Computed values

## H-covered Si(001)-2×1, strained by +1.5% in its plane, neutral Te atom on Si's site, 2.44 nm² cell
r2SCAN+rVV10 results
remark: this method missed its lab check
layer-9-to-top-layer segregation energy, negative values favour segregation: -0.74 eV
ΔE(9→2), negative when favorable: -0.40 eV
E<sub>seg</sub>(9→3), inter-row site, negative = favourable: -0.07 eV
E(layer 4, between dimer rows) − E(layer 9): -0.07 eV
fourth-layer segregation energy under a dimer row, referenced to the ninth layer, negative if favourable: 0.18 eV
sixth-layer segregation energy, referenced to the ninth layer, negative if favourable: 0.00 eV

## hydrogen-covered Si(001) with a (2×1) reconstruction, neutral Sb atom on Si's site, 2.36 nm² cell
rev-vdW-DF2//r2SCAN+rVV10 results
remark: r2SCAN+rVV10 missed its lab check; a state is metallic, and so sensitive to the k-mesh
segregation energy from the ninth atomic layer to the top atomic layer (negative if favourable): 0.31 eV
layer-9-to-layer-2 segregation energy, negative for favourable segregation: -0.06 eV
E<sub>seg</sub> (9th → 3rd atomic layer, between the dimer rows), negative when favorable: -0.06 eV
E<sub>seg</sub> (9th → 3rd atomic layer, beneath a dimer row), negative when favorable: 0.08 eV
ΔE<sub>seg</sub>, 9th-to-4th-layer inter-row site, negative = favorable: -0.08 eV
segregation energy, ninth to fourth atomic layer beneath a dimer row, negative values favorable: 0.13 eV

## H-covered Ge(001)-2×1, neutral Pb atom on Ge's site, 1.28 nm² cell
rev-vdW-DF2//r2SCAN+rVV10 results
remark: r2SCAN+rVV10 missed its lab check
layer-9-to-top-layer segregation energy, negative values favour segregation: -0.07 eV
ΔE(9→2), negative when favorable: -0.17 eV
E<sub>seg</sub>(9→3), inter-row site, negative = favourable: -0.24 eV
E<sub>seg</sub>(9→3), site below a dimer row, negative = favourable: 0.08 eV
E(layer 4, between dimer rows) − E(layer 9): -0.16 eV
fourth-layer segregation energy under a dimer row, referenced to the ninth layer, negative if favourable: 0.14 eV

## chlorine-covered germanium (001) 2×1 surface, neutral Al atom on Ge's site, 1.28 nm² cell
r2SCAN+rVV10 results
remark: this method missed its lab check
layer-9-to-top-layer segregation energy, negative values favour segregation: -0.85 eV
ΔE(9→2), negative when favorable: 0.10 eV
E<sub>seg</sub>(9→3), inter-row site, negative = favourable: -0.20 eV
E<sub>seg</sub>(9→3), site below a dimer row, negative = favourable: 0.23 eV
E(layer 4, between dimer rows) − E(layer 9): -0.08 eV
fourth-layer segregation energy under a dimer row, referenced to the ninth layer, negative if favourable: 0.12 eV